Simulation summary

Q: What does r2SCAN on r2SCAN+rVV10 geometries give for a C atom (in C4H12HfN2; bonded to 3 H and N; C-N 1.47 Å; one of 3 alike) of the adsorbed product of the step Hf(NMe2)3* → Hf(NMe2)2* + NMe2* (earlier: Hf(NMe2)4 dissociates at its bond to NMe2) on ZnO(10-10) (wurtzite, clean surface) (θ = 0.75 nm⁻²) (remark: the product may have lower forms)?
A: The ground-state Bader charge of C is 0.34 e, the Bader atomic charge q(C) in the core-hole final state, hole charge counted is -0.77 e, the screening electrons gained by the adsorbate with the core hole (Bader count, which overstates charge transfer) is 0.22 and the range of initial-state C 1s core-level shifts among like atoms (max − min) is 0.17 eV.

Q: What does r2SCAN on r2SCAN+rVV10 geometries give for a C atom (bonded to 3 H and Si; one of 3 alike) of intact adsorbed SiMe3(NMe2) on pristine ruthenium (0001) substrate (θ = 0.99 nm⁻²) (remark: the hole is probably overscreened in this small cell; a charge-transfer final state, so the main line may lie higher)?
A: The Bader atomic charge q(C) in the core-hole final state, hole charge counted is -1.41 e and the screening electrons gained by the adsorbate with the core hole (Bader count, which overstates charge transfer) is 0.57.

Task: estimate the r2SCAN on r2SCAN+rVV10 geometries result for a C atom (bonded to 3 C and Ru; one of 2 alike) of intact adsorbed tricarbonyl(2,3-dimethylbutadiene)ruthenium on bare (110) face of RuAl (θ = 1.00 nm⁻²) (remark: at best metastable, as a reacted form is lower).
Answer: ground-state Bader charge of C -0.12 e and range of initial-state C 1s core-level shifts among like atoms (max − min) 0.21 eV

Q: What does r2SCAN on r2SCAN+rVV10 geometries give for a C atom (in a molecule with no bond to the surface; bonded to N and 3 C; one of 2 alike) of intact adsorbed SiH2(NHtBu)2 on α-cristobalite SiO2 (101) with silanol number α_OH = 4.9 nm⁻² (single silanols) (θ = 0.61 nm⁻²)?
A: The ground-state Bader charge of C is 0.37 e, the Bader atomic charge q(C) in the core-hole final state, hole charge counted is -0.71 e and the screening electrons gained by the adsorbate with the core hole (Bader count, which overstates charge transfer) is 0.07.